Simulation summary

r²SCAN+rVV10 gives CdZnSn2As4 in I-4 a ∂E$_g$/∂p of 74.1 meV/GPa, a computed band gap volume deformation potential of -4.52 eV, a computed hydrostatic deformation potential of the lowest direct gap (dE/d ln V) of -4.52 eV and a bulk modulus −V(∂P/∂V) of 60.9 GPa.
r²SCAN shifted to the HSE06 gap predicts that magnesium tellurite in Pnma, #62 has an optical absorption edge at 1 μm⁻¹ (direct transitions only) of 4.77 eV, a computed absorption onset relative to the band gap of 0.11 eV, an optical absorption edge at 10 μm⁻¹ (direct transitions only) of 4.92 eV, an absorption coefficient at 589 nm from direct transitions of 0.00 per μm and an ideal solar cell efficiency for a 0.5 μm thick absorber with direct absorption only of 0.0 %.
DFT-r2SCAN predicts that SnZnRhCo in F$\bar{4}$3m, #216 has a 3d-projected local density of states at the Fermi level per eV per cobalt atom of 0.36, a 4d-projected local density of states at the Fermi level per eV per rhodium atom of 0.31, a 3d-projected local density of states at the Fermi level per eV per zinc atom of 0.011, a 5s-projected local density of states at the Fermi level per eV per tin atom of 0.022 and a 5p-projected local density of states at the Fermi level per eV per tin atom of 0.23.
r²SCAN+U gives NiCr2Ti3(PO4)6 in P1 an electric field gradient (EFG) V$_{zz}$ at nickel nuclei of -2.42 ×10²¹ V/m², an EFG asymmetry parameter η at the Ni site of 0.91, an absolute value of eQV_zz/h at the nickel nucleus of 9.47 MHz and a highest pure quadrupole resonance frequency of nickel of 5.34 MHz.